First-principles data

- BaMgOPo in P63mc, under biaxial strain of +1% in the (0001) plane: HSE06 strain perpendicular to the (0001) plane -0.681 %
- Cu5Ge in R32, under biaxial strain of +2.4% in the (0001) plane: r2SCAN strain perpendicular to the (0001) plane -1.835 %
- HfZrS3Te in P3m1, under biaxial strain of +0.75% in the (0001) plane: r2SCAN+D3(BJ) strain perpendicular to the (0001) plane -0.352 %
- Si3Ge7 in R3m, under biaxial strain of +1% in the (0001) plane: r2SCAN strain perpendicular to the (0001) plane -0.338 %